First-principles data

AgCuHgGeTe4 in No. 82, substitutional Sb on the Ge site (Sb_{Ge}), substitution level 1/4 by DFT-PBEsol -> theoretical energy separation between the highest filled and lowest empty states 0.000 eV
Si11C in No. 25 by GFN1-xTB (tight binding) -> theoretical energy separation between the highest filled and lowest empty states 0.017 eV
SnGe13 in No. 8 by hybrid DFT (HSE06) -> theoretical energy separation between the highest filled and lowest empty states 0.065 eV
zinc-blende GaAs in No. 216, substitutional Ir on the Ga site (Ir_{Ga}), substitution level 1/16 by DD-RSH-CAM (remark: doubtful) -> theoretical energy separation between the highest filled and lowest empty states 0.000 eV
Ge7Si3 in I-4m2, neutral Ge vacancy (site 3 of 4), 50-atom cell by DFT (r2SCAN) -> theoretical energy separation between the highest filled and lowest empty states 0.000 eV
CaMn2Bi2 in P-3m1 by TM -> theoretical energy separation between the highest filled and lowest empty states 0.134 eV
Zr2TiPdTe8, neutral antisite Ti on the Zr sublattice (Ti_{Zr}) (site 1 of 2) in a sheet, supercell size: 36 atoms by DFT (r2SCAN) -> theoretical energy separation between the highest filled and lowest empty states 0.052 eV
calcite-type FeBO3 in R-3c, Sn substituting for Fe, 1 in 8 by DFT (r2SCAN) -> theoretical energy separation between the highest filled and lowest empty states 0.000 eV